Computed values

When the point defect N_i in Sr7Nb6O21 (R-3, no. 148) is calculated with r²SCAN, the volume occupied by a single inserted N atom is 1.2 Å³ and the ΔM_tot of the cell on adding one N atom is 0.00 μB.

When the point defect N_i in Ga2SiTe (I-42d, no. 122) is calculated with r2SCAN+rVV10, the volume occupied by a single inserted N atom is 3.6 Å³ and the ΔM_tot of the cell on adding one N atom is 1 μB.

We ran r²SCAN on the point defect N_i in Pt3Ge4 (R-3m, no. 166) and found that its volume occupied by a single inserted N atom is 14.2 Å³ and its ΔM_tot of the cell on adding one N atom is 0.00 μB.

We ran r²SCAN on the point defect N_i in TbRuGa3 (Pm-3m, no. 221) (remark: 4f moments left out) and found that its volume occupied by a single inserted N atom is 5.1 Å³ and its ΔM_tot of the cell on adding one N atom is 0.00 μB.